| Crystal | Case | Theory | Remark | Result |
|---|---|---|---|---|
| non-crystalline SiO2 with 4.1 surface OH groups per square nanometer | reaction O-H* + SiMe2Cl2 → O-SiMe2Cl* + HCl (SiMe2Cl2 = dichlorodimethylsilane), 1.45 nm² cell | optB88-vdW//r²SCAN+rVV10 | r2SCAN+rVV10 missed its lab check on barriers; one patch of a glass that a learned potential made; the reference surface relaxed to a lower form; the slab has a lower form | apparent barrier (transition state vs. separated reactants) 0.15 eV |
| bare W(110) | reaction [C2H5O]* + Mo(CO)6 → [C2H5O]Mo(CO)5* + CO at a full inhibitor layer of ethanol (bound by EtOH → C2H5O* + ½ H2; 6.7 per nm²), 1.48 nm² cell | rev-vdW-DF2//r²SCAN+rVV10 | not checked against measurements; from a constrained structure, not a true saddle | apparent barrier (transition state vs. separated reactants) 4.60 eV; activation energy Ea referenced to the adsorbed state 4.94 eV |
| non-crystalline HfO2 with 6.7 surface OH groups per square nanometer | reaction O-H* + Hf(NMe2)4 → O-Hf(NMe2)3* + HNMe2 (Hf(NMe2)4 = tetrakis(dimethylamido)hafnium) at a full inhibitor layer of CF3COOH (bound by CF3COOH + OH* → C2O2F3* + H2O; 4.2 per nm²), less one molecule per cell,, 1.19 nm² cell | r²SCAN+rVV10 | not checked against measurements; from a constrained structure, not a true saddle; one patch of a glass that a learned potential made | apparent barrier (transition state vs. separated reactants) -0.52 eV; activation energy Ea referenced to the adsorbed state 0.44 eV; inhibitor-induced shift in transition-state energy (inhibited minus uninhibited surface, each at its best site) 1.54 eV |
| β-Si3N4(0001) with surface group densities of 6.0 nm⁻² (OH) and 6.0 nm⁻² (NH) | reaction N-H* + Hf(NO3)4 → N-Hf(NO3)3* + HNO3, 1.50 nm² cell | rev-vdW-DF2//r²SCAN+rVV10 | r2SCAN+rVV10 missed its lab check on barriers; other bonds change too; the slab has a lower form | apparent barrier (transition state vs. separated reactants) 0.59 eV |
| Ru(0001) (clean surface) | reaction [C5H7O2]* + Ru(tmm)(CO)3 → [C5H7O2]Ru(tmm)(CO)2* + CO (Ru(tmm)(CO)3 = tricarbonyl(trimethylenemethane)ruthenium) at a full inhibitor layer of acetylacetone (enol) (bound by Hacac → C5H7O2* + ½ H2; 2.5 per nm²), 1.57 nm² cell | rev-vdW-DF2//r²SCAN+rVV10 | not checked against measurements | apparent barrier (transition state vs. separated reactants) 1.18 eV; activation energy Ea referenced to the adsorbed state 1.66 eV; ΔE_rxn (separated reactants → adsorbed products) 0.96 eV; E(separated products) − E(separated reactants) 1.15 eV |